DFT-r2SCAN gives Al5CoSc3 (No. 38) an unscreened Drude plasma frequency ħω_p of 2.56 eV, a lowest bare plasma energy over all polarisations of 2.09 eV, a lowest plasmon energy of 15.10 eV, a solar absorptivity of the opaque material of 45 %, a luminous transmittance of a 10 nm thick film of 22 % and a bandwidth of hyperbolic dispersion of 0.00 eV. DFT-HSE06 predicts that SrTe2O6 (No. 149) has a calculated electronic band gap of 3.27 eV. DFT-r2SCAN gives GaCoLa2 (No. 11) an EFG Vzz (Co) of -5.78 ×10²¹ V/m², a ηQ(Co) of 0.33, a magnitude of the Co quadrupole coupling constant of 58.7 MHz, a highest Co NQR frequency of 12.4 MHz, an EFG Vzz (Ga) of 4.34 ×10²¹ V/m² and a ηQ(Ga) of 0.61. DFT-r2SCAN predicts that OsEr3 (No. 62) has a 5d orbital population per Er atom (occupied states) of 2.0, an occupied Er 5d band centre relative to EF of -1.89 eV, a 5d orbital population per Os atom (occupied states) of 7.3 and an occupied Os 5d band centre relative to EF of -2.21 eV.